Computed values

- ScTiNi2C4 [P4mm]: DFT-r2SCAN total magnetic moment per atom 0.00 Bohr magnetons per atom